With HSE06, we obtain for Hf on Al's site next to a vacancy of Al in α-Al2O3 (R-3c) (in its lowest form at each charge) (remark: the supercell may bias an open shell's anisotropy; not checked against measurements) a lowest principal value of the elastic dipole (positive if it expands the crystal) (charge 0) of 13.3 eV, a middle principal value of the elastic dipole (positive if it expands the crystal) (charge 0) of 20.5 eV and a highest principal value of the elastic dipole (positive if it expands the crystal) (charge 0) of 28.5 eV.

With HSEsol, we obtain for In on Hf's site next to Nb on Hf's site in monoclinic HfO2 (P21/c) (in its lowest form at each charge) (remark: not checked against measurements) a lowest principal value of the elastic dipole (positive if it expands the crystal) (charge 0) of -3.3 eV, a middle principal value of the elastic dipole (positive if it expands the crystal) (charge 0) of -1.3 eV and a highest principal value of the elastic dipole (positive if it expands the crystal) (charge 0) of 0.8 eV.